DFT results

[DFT (r2SCAN)] TiTaMoCo (Imm2): electronic density of states near the Fermi level (within about 0.4 eV) = 0.817 states/eV per atom, degree of spin polarisation around EF = 26.28 %, maximum spin magnetic moment on a single atom = 1.544 μ_B